DFT results

Calculations on C12H11BrN2O2S (P-1) with r2SCAN+rVV10 yield a magnitude of e²qQ/h at the Br site of 45.0 MHz and a max. NQR freq. (Br) of 23.2 MHz.
Calculations on Tl4CdV5O15Cl (P4) with DFT-r2SCAN yield an avg. Bader vol. (Tl) of 30.2 Å^3, an avg. Bader vol. (Cd) of 15.0 Å^3, an avg. Bader vol. (V) of 7.7 Å^3, an avg. Bader vol. (O) of 17.0 Å^3 and an avg. Bader vol. (Cl) of 28.2 Å^3.
With DFT-r2SCAN, we obtain for MgIrAl (P-62m) a calculated fundamental gap including spin–orbit effects of 0.00 eV.
Calculations on ordered BaGa1.5Al2.5 (P-4m2) with DFT-r2SCAN yield an absorptive part of the interband relative permittivity at 3 eV of 17 and an absorptive part of the interband relative permittivity at 5 eV of 4.4.
Calculations on SrCo2In9 (P6/mmm) with DFT-r2SCAN yield an optical reflectivity R at 450 nm of 65 %, an optical reflectivity R at 550 nm of 60 %, an optical reflectivity R at 633 nm of 62 % and an optical reflectivity R at 650 nm of 63 %.
Calculations on BaCuAs (P63/mmc) with DFT-HSE06 yield a calculated minimum direct band gap of 0.73 eV, a calculated fundamental gap including spin–orbit effects of 0.11 eV and a calculated minimum vertical band gap in the presence of SOC of 0.68 eV.
With r2SCAN + spin-orbit coupling, we obtain for silver hexaselenohypodiphosphate (P212121) a spin-orbit-induced spin splitting in the valence band of 4 meV, a SOC-induced conduction-band spin splitting of 5 meV and a coefficient α of the linear-in-k spin splitting in the conduction band of 0.17 eV Å.
With r2SCAN+rVV10, we obtain for Ba6RhAu (C2/m) (remark: metallic, and in good metals electrons carry most of the heat) a Pugh's ductility index (B/G) of 1.64, a longitudinal elastic wave velocity (v_l) of 2.18 km s⁻¹, a transverse wave speed c_T of 1.26 km s⁻¹, a mean sound speed of 1.40 km s⁻¹, a Debye temperature of 113 K and a minimum lattice thermal conductivity of 0.19 W/(m·K).
With DFT-r2SCAN, we obtain for Cs3Ag2F9 (P-3m1) an avg. Bader vol. (Cs) of 33.1 Å^3, an avg. Bader vol. (Ag) of 12.5 Å^3 and an avg. Bader vol. (F) of 15.4 Å^3.
Calculations on PbBiVO5 (C2/m) with DFT-r2SCAN yield a ρ of 7.46 g/cm^3.
Calculations on SmTl3 (Pm-3m) with DFT-r2SCAN yield a modulus of elasticity in shear of 20.0 GPa, a Young's modulus E of 53.5 GPa, a Poisson's ratio σ of 0.34, a ρ of 11.7 g/cm^3, a bulk modulus of 54.6 GPa and an A_U of 0.16.
Calculations on Ca2CuIn6Sn2 (P4/mmm) with DFT-r2SCAN yield a CIE 1976 lightness of 90, a color coordinate a* of -1, a b* (CIELAB color) of 0.00 and a chroma (C*_ab) of 1.
With DFT-r2SCAN, we obtain for Dy5Au2Sb (I4/mcm) a Sb 5p orbital occupancy per atom of 3.8 and an occupied Sb 5p band center relative to the Fermi level of -3.04 eV.
With DFT-r2SCAN, we obtain for CaAuZn (Pnma) an Au 5d orbital occupancy per atom of 9.8, an occupied Au 5d band center relative to the Fermi level of -4.93 eV, a Zn 3d orbital occupancy per atom of 10 and an occupied Zn 3d band center relative to the Fermi level of -7.50 eV.
With DFT-r2SCAN, we obtain for Sr3As4S9 (Pna21) an avg. Bader vol. (Sr) of 18.9 Å^3, an avg. Bader vol. (As) of 19.2 Å^3 and an avg. Bader vol. (S) of 29.0 Å^3.
With DFT-r2SCAN, we obtain for Hf2MoPt (Fm-3m) a Re ε_r at 633 nm wavelength of -1.5 and an imaginary relative permittivity (2nk) at 633 nm of 25.
With DFT-r2SCAN, we obtain for sodium trihydrogen selenite (P21/c) a pressure coefficient of the band gap dE_g/dP of -16.3 meV/GPa, a calculated ∂E_g/∂(ln V) of 0.32 eV, a calculated volume deformation potential of the minimum direct band gap of 0.18 eV and a bulk modulus of 20.0 GPa.
Calculations on Ba3Bi2F12 (P1) with DFT-r2SCAN yield an energy separation between the two highest valence bands of 0.08 eV.
With DFT-r2SCAN, we obtain for SrAlOsO6 (P312) an Os–O nearest-neighbor distance of 1.88 Å, an Al–O nearest-neighbor distance of 1.89 Å and a Sr–O nearest-neighbor distance of 2.54 Å.
With DFT-r2SCAN, we obtain for YScIrAg (F-43m) a Sc–Ir nearest-neighbor distance of 2.95 Å and an Y–Ag nearest-neighbor distance of 2.95 Å.
With r2SCAN shifted to the HSE06 gap, we obtain for Mg2GaSbN4 (Pmn21) a calculated optical absorption onset relative to E_g of 0.04 eV, a direct absorption onset at α = 10 μm⁻¹ of 3.64 eV, a coefficient of direct absorption for 589 nm light of 0.00 per μm and an ideal PCE at 0.5 μm absorber thickness (direct transitions only) of 8.9 %.
Calculations on La2MgIr3Al4 (P-4m2) with DFT-r2SCAN yield a free-carrier plasma energy without interband screening of 3.73 eV, a lowest of the three principal unscreened plasma energies of 2.16 eV, a lowest volume plasmon energy E_p of 14.72 eV, a −ε_1/ε_2 at 633 nm of 0.13, a solar absorptance at zero transmittance of 39 % and a light transmittance τ_v of a 10 nm layer of 27 %.
With r2SCAN+rVV10, we obtain for Rb2Pu2SnSe6 (C2/m) an occupied Sn 5s band center relative to the Fermi level of -7.93 eV, a Sn 5p orbital occupancy per atom of 1.9, a Se 4p orbital occupancy per atom of 4.6 and an occupied Se 4p band center relative to the Fermi level of -2.50 eV.
Calculations on CaLaAu10 (Pmmm) with DFT-r2SCAN yield a mean atomic volume of 20.9 Å^3/atom.